HSE06 on r2SCAN geometries run on a-InGaZnO₄ at a low density of 4.75 g/cm³, O atom (bonded to 2 In and 1 Zn at 1.88 to 2.10 Å), sample 4, generated by quenching, no defect introduced (remark: such values missed their lab check; a learned potential made the glass) finished: ¹⁷O quadrupolar coupling constant C_Q = 5.62 MHz
r2SCAN run on a-InGaZnO (In:Ga:Zn = 2:1:1), O atom (bonded to 3 In and 1 Zn; 3.55 Å from the defect) at interstitial H (charge -1; as H on metal; nearest metals In at 1.8 Å, Ga at 2.6 Å, Zn at 2.7 Å, Zn at 2.7 Å and In at 2.7 Å) (remark: such values missed their lab check; a learned potential made the glass; usually not the lowest form at this charge; includes a lasting rearrangement of the glass) finished: ¹⁷O quadrupolar coupling constant C_Q = 1.79 MHz, asymmetry parameter η of the electric field gradient tensor = 0.84
LAK on r2SCAN geometries run on a-InGaZnO (In:Ga:Zn = 1:2:1), O atom (bonded to 1 In and 3 Ga at 1.87 to 2.60 Å), sample 2, generated by quenching, no defect introduced (remark: such values missed their lab check; a learned potential made the glass) finished: ¹⁷O quadrupolar coupling constant C_Q = 4.91 MHz
HSE06 on r2SCAN geometries run on a-InGaZnO (In:Ga:Zn = 10:1:1), O atom (bonded to 2 In and 1 Zn at 1.91 to 2.04 Å), sample 4, generated by quenching, no defect introduced (remark: such values missed their lab check; a learned potential made the glass) finished: ¹⁷O quadrupolar coupling constant C_Q = 4.86 MHz
r2SCAN run on indium gallium oxide (amorphous, 3 In per 1 Ga), O atom (bonded to 2 In and 1 Ga; 3.54 Å from the defect) at interstitial H (charge -1; as a hydroxyl; nearest metals Ga at 2.4 Å, Ga at 2.5 Å, In at 2.7 Å, Ga at 2.8 Å and In at 3.0 Å) (remark: such values missed their lab check; a learned potential made the glass; it may ionize in a larger cell; metals trap two of the electrons, and in HSE06 such forms are almost never as stable as charge +1; includes a lasting rearrangement of the glass) finished: ¹⁷O quadrupolar coupling constant C_Q = 5.14 MHz, asymmetry parameter η of the electric field gradient tensor = 0.39
r2SCAN run on amorphous In-Ga-Zn oxide (In:Ga:Zn = 2:1:2), O atom (bonded to 1 In, 1 Ga and 2 Zn; 2.82 Å from the defect) at an O vacancy (charge +2; the missing O was bonded to 2 In and 1 Zn; nearest metals In at 2.3 Å, In at 2.4 Å, Zn at 2.8 Å, In at 2.8 Å and In at 3.1 Å) (remark: such values missed their lab check; a learned potential made the glass) finished: ¹⁷O quadrupolar coupling constant C_Q = 2.41 MHz, asymmetry parameter η of the electric field gradient tensor = 0.75
r2SCAN run on indium zinc oxide (amorphous, 1 In per 5 Zn), O atom (bonded to 4 Zn at 1.91 to 1.98 Å), sample 2, generated by quenching, no defect introduced (remark: such values missed their lab check; a learned potential made the glass; the sign means little, as η is near 1) finished: ¹⁷O quadrupolar coupling constant C_Q = -1.80 MHz, asymmetry parameter η of the electric field gradient tensor = 0.90
r2SCAN with semicore states run on amorphous In-Ga-Zn oxide (In:Ga:Zn = 1:3:2), O atom (bonded to 1 In and 3 Zn at 1.97 to 2.12 Å), defect-free, quenched sample 1 (remark: such values missed their lab check; a learned potential made the glass) finished: ¹⁷O quadrupolar coupling constant C_Q = 1.44 MHz
r2SCAN run on a-InGaZnO (In:Ga:Zn = 5:1:6), O atom (bonded to 1 In and 2 Zn at 1.90 to 2.22 Å), sample 4, generated by quenching, no defect introduced (remark: such values missed their lab check; a learned potential made the glass) finished: ¹⁷O quadrupolar coupling constant C_Q = -3.28 MHz, asymmetry parameter η of the electric field gradient tensor = 0.61
r2SCAN with semicore states run on amorphous Ga-Zn oxide (Ga:Zn = 1:1), O atom (bonded to 4 Zn at 1.96 to 2.09 Å), defect-free, quenched sample 2 (remark: such values missed their lab check; a learned potential made the glass) finished: ¹⁷O quadrupolar coupling constant C_Q = 0.97 MHz
r2SCAN run on indium gallium oxide (amorphous, 1 In per 1 Ga), O atom (bonded to 4 In; 2.68 Å from the defect) at interstitial H (charge -1; as H on metal; nearest metals Ga at 1.6 Å, In at 1.8 Å, Ga at 3.3 Å, In at 3.3 Å and In at 3.5 Å) (remark: such values missed their lab check; a learned potential made the glass; usually not the lowest form at this charge; includes a lasting rearrangement of the glass) finished: ¹⁷O quadrupolar coupling constant C_Q = -2.12 MHz, asymmetry parameter η of the electric field gradient tensor = 0.33
r2SCAN with semicore states run on gallium zinc oxide (amorphous, 1 Ga per 5 Zn), O atom (bonded to 1 Ga and 3 Zn at 1.83 to 2.18 Å), sample 1, generated by quenching, no defect introduced (remark: such values missed their lab check; a learned potential made the glass) finished: ¹⁷O quadrupolar coupling constant C_Q = -2.97 MHz
LAK on r2SCAN geometries run on gallium zinc oxide (amorphous, 1 Ga per 2 Zn), O atom (bonded to 1 Ga and 3 Zn; 2.92 Å from the defect) at an O vacancy (charge 0; the missing O was bonded to 2 Ga and 1 Zn; nearest metals Ga at 1.6 Å, Ga at 1.6 Å, Zn at 2.9 Å, Zn at 3.4 Å and Zn at 3.4 Å) (remark: such values missed their lab check; a learned potential made the glass; includes a lasting rearrangement of the glass) finished: ¹⁷O quadrupolar coupling constant C_Q = 2.38 MHz
LAK on r2SCAN geometries run on a-InGaZnO (In:Ga:Zn = 3:1:1), O atom (bonded to 2 In, 1 Ga and 1 Zn; 2.77 Å from the defect) at interstitial H (charge -1; as a hydroxyl; nearest metals In at 2.7 Å, In at 2.8 Å, In at 2.9 Å, Ga at 2.9 Å and Zn at 3.1 Å) (remark: such values missed their lab check; a learned potential made the glass; it may ionize in a larger cell; metals trap two of the electrons, and in HSE06 such forms are almost never as stable as charge +1; includes a lasting rearrangement of the glass) finished: ¹⁷O quadrupolar coupling constant C_Q = -2.56 MHz